Simulation summary

Within PW91, PdNiSi2 (space group Pmn21) (+5.4% shear strain between [001] and [100]) is found to have an electronic density of states near the Fermi level (within about 0.2 eV) of 0.320 states/eV per atom.

GaAgCs$_{2}$Cl$_{6}$ (space group #164) (uniaxial strain ε = +1.6% along [0001]) was studied in HSE06@PBE, where its computed bandgap equals 3.91 eV.